[r2SCAN meta-GGA] Ir3 Mo1 Ta4 [I4/mmm, tetragonal], lattice parameters set to Zr₄MoIr₃ values: mean nearest-neighbour distance = 2.749 Å, average distance from the Ta site to its 8 nearest neighbors = 2.857 Å
[AM05] K4InBrCl4 [Cm], -1.2% biaxial strain in the (001) plane: harmonic mean of the directional hole effective masses = 0.893 m_e
[r2SCAN meta-GGA] Ag2 Pt4 S3 Se3 [P3m1, trigonal]: V/N = 20 Å3/atom
[r2SCAN meta-GGA] Co6 Pt1 Rh1 [P6̄m2, hexagonal]: DOS within ~0.2 eV of E_F = 0.739 states/eV per atom, spin polarisation in the vicinity of the Fermi level = -60.15 %, Hill shear modulus = 85.57 GPa, E_VRH = 228.3 GPa, c11 = 334.0 GPa, c12 = 193.9 GPa
[rVV10] Pt1 S4 Zr1 [P2/m, monoclinic], uniaxial [001] strain of -1%: average electron effective mass = 0.43 m_e
[rVV10] C₂H₄O₂SSe [Pc, monoclinic], at a pressure of 1.5 GPa: softest optical mode frequency at q = 0 (negative if unstable) = 37.28 cm-1
[SevenNet-l3i5 (machine-learned potential)] TaNbBi2P2 [Pm] (remark: doubtful: it relaxed to a cell whose proportions differ from the given one's by over 8%): V/N = 21 Å3/atom
[DD-r2SCANH] C5FeO5 [C2/c], at 4.5 GPa: computed minimum direct band gap = 6.224 eV